Computed values

Si(100)-(2×1), with one OH and one H on each dimer, and every OH on the same side of the row, C atom (bonded to H, O and 2 C) of intact adsorbed AlMe2(OiPr), coverage 0.85 per nm² by PBEsol ΔSCF on r2SCAN+rVV10 geometries (remark: not checked against measurements) -> C 1s CLS (zero at C attached to H, O and 2 C in gas-phase Me2AlOiPr) -1.49 eV
α-cristobalite SiO2(101) with 4.9 F per nm², after replacing 1.2 O per nm² by 2 F each, 1.63 nm² cell by rev-vdW-DF2//r2SCAN+rVV10 -> modification-induced vacuum level shift, measured against the potential deep inside the slab 0.06 eV
Al(C2H5)F2 adsorbed on Al-terminated Al3Ta(110) by detailed balance with unit sticking on r2SCAN+rVV10//rev-vdW-DF2 (remark: the same calculation in rev-vdW-DF2 missed its lab check on binding energies) -> log10 k_des (s⁻¹) at 200 °C -7.4, log10 k_des (s⁻¹) at 300 °C -2.9, log10 k_des (s⁻¹) at 400 °C 0.1
amorphous Ga2O3, O atom (bonded to 3 Ga; 3.52 Å from the defect) at interstitial H (charge -1; as a hydroxyl; nearest metals Ga at 2.3 Å, Ga at 2.5 Å, Ga at 2.6 Å, Ga at 2.9 Å and Ga at 3.2 Å) by LAK on r2SCAN geometries (remark: such values missed their lab check; a learned potential made the glass; metals trap two of the electrons, and in HSE06 such forms are almost never as stable as charge +1; includes a lasting rearrangement of the glass) -> C_Q (e²qQ/h) of ¹⁷O 5.18 MHz
the gas-phase ligand exchange SiH2I2 + Al(CH3)3 → SiHI2CH3 + AlH(CH3)2 by ωB97M-V//ωB97X-D3(BJ) (remark: not checked against measurements) -> ΔH_rxn at 298 K -13.2 kJ/mol, ΔG_rxn (100 °C, 1 bar) -15.5 kJ/mol, ΔG_rxn (200 °C, 1 bar) -16.5 kJ/mol, ΔG_rxn (300 °C, 1 bar) -17.6 kJ/mol, ΔG_rxn (400 °C, 1 bar) -18.7 kJ/mol
HfZrO4 in Pc, no. 7, O_i-H_i, polar orthorhombic phase, Hf and Zr in alternate (001) planes, charge 0, spin 1/2, about C1 symmetry, nucleus: Zr with 8 O at 2.08 to 2.25 Å, 2.23 Å from the atom with the most spin by HSE06 hybrid DFT (remark: this charge is never the stable one; the isotropic part is numerically unsure by about 3 MHz; the isotropic part lacks core polarization) -> ⁹¹Zr hyperfine interaction tensor eigenvalue closest to zero 11.5 MHz, ⁹¹Zr principal hyperfine coupling constant of intermediate magnitude 12.9 MHz, largest-magnitude principal value of the ⁹¹Zr hyperfine tensor 14.7 MHz
a-InGaZnO (In:Ga:Zn = 4:2:3), O atom (bonded to 2 In and 2 Zn at 1.98 to 2.16 Å), defect-free, melt-quenched sample 2 by HSE06 on r2SCAN geometries (remark: such values missed their lab check; a learned potential made the glass) -> C_Q (e²qQ/h) of ¹⁷O 2.77 MHz
H-covered GaN(0001), with one Al atom in the nearest like top site that isn't bonded to the site, reaction H* + H* → H2(g) (recombinative desorption) at two neighbouring top atoms (Ga-H and Ga-H), θ_H = 0.75 ML, cell area 1.05 nm² by RPBE//r2SCAN+rVV10 (remark: r2SCAN+rVV10 missed its lab check on barriers) -> barrier height 2.32 eV, reverse barrier height with respect to the products in their adsorbed state 0.30 eV
YPtAl in Pnma, no. 62, r²SCAN geometry, b < a < c setting by r2SCAN meta-GGA -> Fermi velocity averaged over the Fermi surface 4.93 ×10⁵ m/s
CHCHCCCH adsorbed on the (100) face of CoSi terminated by both cobalt and silicon and already bearing 16.2 silicon adatoms per square nanometer, lateral cell area: 1.17 nm² by optB88-vdW//rev-vdW-DF2 (remark: the same calculation in rev-vdW-DF2 missed its lab check on clean surfaces; the surface itself rearranges; the layer rearranges into a lower form than its reference; an adsorbed state may be short-lived; the layer is metastable) -> ΔEf [CH4(g)/H2(g) reference] 5.86 eV, adsorption energy relative to that on the clean surface (positive = destabilized) -0.50 eV
zinc-blende AlAs in F-43m, P on Al's site, charge +2 by r2SCAN meta-GGA -> isotropic on-site force constant of P 11.3 eV/Å²
clean Mo(110) surface, reaction MoO2Br2 → MoOBr2* + O*, 1.12 nm² supercell, gas pressure 10 Pa by transition-state theory on r2SCAN+rVV10 (remark: this method missed its lab check on sticking probabilities; a higher saddle may lie on the way; a structure isn't fully relaxed; an unconfirmed saddle; other bonds change too; the adsorbed molecule has a nearly broken bond; the product can fall back, so it assumes a further step that takes 1 s; with estimated vibrations) -> log10 of net reaction events per site per second at 150 °C, disregarding competing reactions 4.0, log10 of net reaction events per site per second at 250 °C, disregarding competing reactions 3.5, log10 of net reaction events per site per second at 350 °C, disregarding competing reactions 3.0, log10 of net reaction events per site per second at 450 °C, disregarding competing reactions 2.6
amorphous Si3N4 with 4.3 NH2 and 4.3 NH per nm², reaction [C4H7O2]* + HfCl4 → Cl* + [C4H7O2]HfCl3 at a full inhibitor layer of butanoic acid (bound by nPrCOOH + NH2* → C4H7O2* + NH3; 4.3 per nm²), less one molecule per cell,, 1.16 nm² cell, gas at 10 Pa by transition-state theory on r2SCAN+rVV10 (remark: not checked against measurements; an unconfirmed saddle; its edge-sharing tetrahedra may be unusually reactive; one patch of a glass that a learned potential made; the slab has a lower form; with estimated vibrations) -> log10 of net reaction events per site per second at 150 °C, disregarding competing reactions -11.1, log10 of net reaction events per site per second at 250 °C, disregarding competing reactions -6.5, log10 of net reaction events per site per second at 350 °C, disregarding competing reactions -4.8
bond cleavage in gaseous CrOBr⁻ yielding CrO⁻ and a neutral Br atom by ωB97M-V//ωB97X-D3(BJ) (remark: not checked against measurements; a ground state's spin is unsure) -> E_diss at 0 K 4.52 eV
isolated Ru adatom on Ir(110) by RPBE (remark: the same calculation in r2SCAN+rVV10 missed its lab check on metal adatoms; functionals disagree on its spin) -> Eb of the adatom relative to the free atom (negative = bound) -5.361 eV
Ta_Al defect in the topmost plane of the Al-terminated (100) surface of RuAl by RPBE on rescaled rev-vdW-DF2 geometries (remark: the same calculation in rev-vdW-DF2 missed its lab check on pure metals) -> Ta_Al defect formation energy with chemical potentials from solid Ta and solid Al 0.87 eV, energy of segregation from the corresponding site 5.8 Å deep to this site (negative if favorable) 1.36 eV
SiCl4 adsorbate on a clean InAs(110) substrate, molecular adsorption, coverage 0.64 nm⁻² by r2SCAN+rVV10 (remark: at best metastable, as a reacted form is lower in r2SCAN+rVV10) -> q_ads (Bader, net) -0.03 e, adsorption-induced vacuum level shift -0.27 eV
polar orthorhombic (Pca21) Hf0.5Zr0.5O2 with Ti on 6.25% of the cation sites, (111) film at -2% biaxial strain, one quasi-random Hf15Zr15Ti2O64 cell by DFT (PBEsol) (remark: not checked against measurements) -> mean static dielectric constant at fixed strain 24.5, out-of-plane static relative permittivity of the film, strain-clamped 26.3, tr(ε∞)/3 5.49, clamped static relative permittivity along a (long axis) 21.7, constant-strain static dielectric constant, b-axis component 26.8, static dielectric constant along the polar c axis at fixed strain 25.2
gaseous Co(C2H4)2, name: bis(ethylene)cobalt by B2GP-PLYP-D3(BJ)//ωB97X-D3(BJ) (remark: not checked against measurements; spin-contaminated) -> adiabatic electron affinity (AEA) 0.74 eV, anion vertical electron detachment energy (VEDE) 0.90 eV
the gas-phase reaction Cu(hfac)(py) → Cu(hfac) + pyridine, hfac: hexafluoroacetylacetonato, py: pyridine by ωB97M-V//PBE0-D3(BJ) (remark: this method missed its lab check) -> bond dissociation enthalpy (BDE) at 298 K 148.2 kJ/mol, ΔrG (298 K, 1 bar) 100 kJ/mol, ΔrG (500 K, 1 bar) 64 kJ/mol, ΔrG (700 K, 1 bar) 29 kJ/mol
bare Ru(0001), Ru atom (in O2Ru; bonded to 2 O, and to 2 Ru of the surface) of reacted RuO4 (split into O2Ru (on Ru) and 2 × O (on Ru)), coverage 0.99 per nm² by r2SCAN ΔSCF on r2SCAN+rVV10 geometries (remark: not checked against measurements; other products may be lower; less sure for a transition metal in a compound) -> ruthenium 3d5/2 core-electron binding energy shift (ΔCEBE) from Ru bonded to 4 O in gaseous RuO4, after addition of the work function of the surface without adsorbate -9.45 eV, Ru 3d5/2 BE shift due to initial-state effects, relative to Ru with bonds to 4 O in RuO4 vapor, with the adsorbate-free surface's WF added -5.22 eV, core-hole screening part of ΔEB(Ru 3d5/2) relative to Ru coordinated by 4 O in RuO4(g), with the adsorbate-free work function Φ added -4.23 eV
F(ads) on the Rh (111) facet, F coverage 10.6 atoms/nm² (6 per cell), most weakly bound adatom at its most stable site, the rest staying adsorbed by rev-vdW-DF2 -> magnitude of the largest host-atom displacement from all F in the simulation cell 0.05 Å, energy needed to deform the host lattice to accommodate all F atoms in the cell 0.13 eV
one tin atom on an unsupported 1T-TiS2 monolayer with two sulfur vacancies, one on each side, at the closest possible distance by RPBE on r2SCAN+rVV10 geometries (remark: the same calculation in r2SCAN+rVV10 missed its lab check; includes a lasting relaxation of the sheet; the empty opening is metastable) -> E_sheet + E_free atom − E_sheet+atom at the most stable site 2.65 eV, saddle-point energy for permeation relative to the free atom -0.92 eV, energy at the most stable site relative to an adatom on the pristine sheet 0.24 eV, transition-state energy for passing through the sheet, relative to an adatom on the pristine sheet 1.97 eV
the gas-phase reaction BiEtCl2 → BiCl2 + Et by a collision-limit estimate on ωB97M(2)//PBE0-D3(BJ) (remark: not checked against measurements) -> common logarithm of an upper bound on the high-pressure-limit rate constant in s⁻¹ at 200 °C -3.2, common logarithm of an upper bound on the high-pressure-limit rate constant in s⁻¹ at 300 °C 0.8, common logarithm of an upper bound on the high-pressure-limit rate constant in s⁻¹ at 400 °C 3.6